Calculated properties

Mg10GdY (C2/m) was studied in hybrid DFT (HSE06), where its calculated E_gap equals 0.00 eV.
Ca3SnSe4 (#123) (-2.4% biaxial strain in the (001) plane) was studied in CHGNet 0.3.0 (machine-learned potential), where its atomic volume equals 26.5 Å³ per atom.
HfPt2S4Se2 (#164) was studied in r²SCAN+rVV10, where its lowest zone-centre optic mode frequency (negative when imaginary) equals 21.64 cm⁻¹.
CsRb2TlCl6 (#146) was studied in PET-OMat-S (machine-learned potential), where its atomic volume equals 38.9 Å³ per atom.
Ti2PtPdSi2 (#31) was studied in MACE-MPA-0 (machine-learned potential), where its GH equals 83.44 GPa, its Young's modulus E in the Hill approximation equals 216.5 GPa, its VRH Poisson's ratio equals 0.297, its polycrystalline P-wave velocity equals 5.869 km/s, its transverse sound velocity vt of the polycrystalline aggregate equals 3.152 km/s and its θD from the mean sound velocity equals 425.4 K.
AuGeSb (#198) was studied in DFT (PBEsol) (remark: without LO-TO splitting), where its highest Γ-point phonon frequency equals 192 cm⁻¹.
Cd5ZnSSe5 (#146) was studied in DFT (r2SCAN), where its atomic volume equals 27.2 Å³ per atom.
Within DFT (r2SCAN), BaNi3O4 (Cmmm) (on the lattice of BaCu3O4) is found to have a highest spin magnetic moment among all atomic sites of 1.222 μB.
Within revTPSS, BaRuF6 (#166) is found to have a calculated E_gap of 0.19 eV.
Within MS2, FrRb2Ag3Bi2 (#166) is found to have a heat of formation of -0.22 eV per atom.
Hf2ZrGa3 (#65) was studied in hybrid DFT (HSE06), where its atomic volume equals 18.4 Å³ per atom.
Within hybrid DFT (HSE06), TlAlPAs (#9) is found to have an atomic volume of 24.8 Å³ per atom.
Within hybrid DFT (HSE06), MgLi2SnS4 (I-42m) is found to have a largest normal-mode wavenumber at the simulation cell's Brillouin-zone center of 367.6 cm⁻¹.
Within TM, Pd2CuSn (#139) (-3% biaxial strain in the (010) plane) is found to have an atomic volume of 14.9 Å³ per atom.
Within DFT (r2SCAN), ordered Ga0.5Al0.5N (#31) is found to have a maximum first-shell bond length around gallium of 1.960 angstrom.
Sc2SbTe (#187) (on the lattice of Sc2SbSe) was studied in AM05+SOC, where its electronic density of states near the Fermi level (within about 0.2 eV) equals 0.510 states/eV per atom and its ⟨vF⟩ equals 4.361 10⁵ m/s.
MgLa3Y2 (#123) was studied in SevenNet-0 (machine-learned potential), where its compression modulus equals 31 GPa.
BaIrRhO6 (#149) (+0.5% uniaxial strain along [0001]) was studied in MN15-L, where its calculated E_gap equals 0.00 eV.
Within MACE-MPA-0+D3(BJ) (machine-learned potential), MgHg2Zn3Se6 (P3m1) is found to have a lowest zone-centre optic mode frequency (negative when imaginary) of 16.99 cm⁻¹.
Within WC, CaCuAl (#129) is found to have an electronic density of states near the Fermi level (within about 0.2 eV) of 0.522 states/eV per atom.
LaCu2InO4 (#164) (+3% biaxial strain in the (0001) plane) was studied in hybrid DFT (HSE06), where its lattice strain Δd/d0 of the (0001) planes equals -2.059 %.
Tl2PdHgCl6 (C2/m) was studied in hybrid DFT (HSE06), where its calculated E_gap equals 2.83 eV.
Within DFT (r2SCAN), YLuV2O8 (#82) is found to have a θD from the mean sound velocity of 492.6 K.
Ta2ZnAl (#38) (+3% biaxial strain in the (001) plane) was studied in DFT (r2SCAN), where its cell parameter a equals 4.235 angstrom, its b lattice parameter equals 3.069 angstrom, its lattice constant c equals 10.35 angstrom, its density equals 11.21 g/cm^3, its average nearest-neighbor distance ⟨dNN⟩ equals 2.627 angstrom and its smallest first-neighbour distance of tantalum equals 2.709 angstrom.